Compound, Symmetry, System, Functional, Volume [Å³/atom]
CrGe, P213, (001)-plane biaxial strain: +1.5%, DFT (PBEsol), 13.2